DFT results

bare β-Si3N4 (0001) surface, surface N atom (bonded to 2 Si, and to C of the adsorbate; 0.3 Å below the adsorbate-free surface's top heavy atom; one of 3 alike) beside intact adsorbed pyridine, coverage 0.67 per nm² / r2SCAN ΔSCF on r2SCAN+rVV10 geometries (remark: its lab check passed, but had no case like this; the surface is metastable, as it has a lower form) / core-level N 1s binding energy (from the vacuum level of the adsorbate-free surface, calibrated to one measured line): 402.86 eV / core-level N 1s binding-energy shift (relative to the substrate's own line): 0.23 eV / initial-state part of the N 1s shift (relative to the substrate's own line): 0.09 eV / final-state (screening) part of the N 1s shift (relative to the substrate's own line): 0.14 eV